Computed values

Formula  Space group  Theory  Mean electron effective mass [m_e]
ScInGa$_2$O$_6$  #8  RPBE  0.30
Sc$_4$AlGaN$_6$  #12  GGA-PBEsol  0.34
beta-ZrNCl  -  LDA  0.86
MgGeO$_3$  #155  GGA-PBE  0.29
4H-CdI2  P63mc  LDA  0.38
LiSr$_3$AsO$_6$  #167  r²SCAN  0.48
Mg4Cd3O7  C2/m  GGA-PBE  0.22
ordered Sn$_{0.25}$Si$_{0.5}$Ge$_{0.25}$O$_2$  #2  LDA  0.32